DFT results

CoPtCuAl₅ [P4mm], (110) face, 6.0 Å thick layer; DFT-r2SCAN; surface formation energy 1.48 J m⁻²
fluorite-type AuIn₂, (311) face, 5.9 Å thick layer; DFT-PBEsol; surface formation energy 0.87 J m⁻²
Fe₄Co [Fmmm], (001) face, 9.9 Å thick layer; r2SCAN+rVV10; surface formation energy 2.92 J m⁻²
Sn₅GeSe₆ [C2/m], (010) face, 18.7 Å thick layer; BEEF-vdW (remark: doubtful: it includes the strain energy of another functional's geometry); surface formation energy 0.28 J m⁻²
AgZn₂AlSe₄ [I4̄2m], (100) face, 11.5 Å thick layer; HISS (remark: doubtful: it includes the strain energy of another functional's geometry); surface formation energy 0.64 J m⁻²
Fe₂Pt₄Pd₃ [C2/m], (100) face, 8.2 Å thick layer; EAM (force field); surface formation energy 2.36 J m⁻²
LiMgPdSn-type CrFeCoGe, (110) face, 4.0 Å thick layer; BEEF-vdW (remark: doubtful: it includes the strain energy of another functional's geometry); surface formation energy 1.84 J m⁻²
Ag₄Cu [Cmcm], (100) face, 7.9 Å thick layer; DFT-PBEsol; surface formation energy 1.17 J m⁻²
TaMn [Pm-3m], (110) surface, 8.6 Å film; DFT-HSE06 (remark: doubtful: it includes the strain energy of another functional's geometry); surface formation energy 2.44 J m⁻²
RbLiCd₃O₄ [Cm], (010) face, 7.3 Å thick layer; MACE-MPA-0+D3(BJ) (machine-learned potential); surface formation energy 0.94 J m⁻²
AgBSe₂ [I4̄2d], (110) face, 10.0 Å thick layer; r2SCAN+D3(BJ)-ATM; surface formation energy 0.32 J m⁻²
MnAuAg [I4mm], (110) face, 7.1 Å thick layer; r2SCAN+rVV10; surface formation energy 1.33 J m⁻²
Y₆BiSe₅ [C2/m], (010) face, 18.4 Å thick layer; DFT-r2SCAN; surface formation energy 0.91 J m⁻²
ordered WSi₁.₅Ge₀.₅ [Amm2], (010) face, 6.9 Å thick layer; DFT-r2SCAN; surface formation energy 2.23 J m⁻²
sodium nickelate (NaNiO₂) [Pmmn], (100) face, 5.6 Å thick layer; DFT-r2SCAN; surface formation energy 1.96 J m⁻²
Ba4SbTe2Br [I4/mmm], (100) surface, 10.3 Å film; rev-vdW-DF2 (remark: doubtful: it includes the strain energy of another functional's geometry); surface formation energy 0.37 J m⁻²
Ni₃Ge₂ [R3̄m], (101̄1) face, 8.3 Å thick layer; SG4 (remark: doubtful: it includes the strain energy of another functional's geometry); surface formation energy 1.66 J m⁻²
Y₆AuAg₅ [P2/m], (001) face, 7.6 Å thick layer; DFT-HSE06 (remark: doubtful: it includes the strain energy of another functional's geometry); surface formation energy 1.10 J m⁻²
CrMoCN [P3m1], (112̄0) face, 5.6 Å thick layer; DFT-PBEsol; surface formation energy 2.67 J m⁻²
YAg₂Al₂ [P4/nmm], (110) face, 6.4 Å thick layer; N12 (remark: doubtful: it includes the strain energy of another functional's geometry); surface formation energy 1.44 J m⁻²
In3P2As [Pmn21], (100) surface, 4.2 Å film; DFT (LDA) (remark: doubtful: it includes the strain energy of another functional's geometry); surface formation energy 0.64 J m⁻²
TiHfNbC₃ [I4mm], (110) face, 6.7 Å thick layer; DFT-r2SCAN; surface formation energy 1.65 J m⁻²
wurtzite InN [P63mc], (10-10) surface, 6.1 Å film; PET-OMat-S (machine-learned potential); surface formation energy 1.11 J m⁻²
In₂GaAlTe₄ [I4̄2m], (100) face, 4.1 Å thick layer; DFT-r2SCAN; surface formation energy 0.22 J m⁻²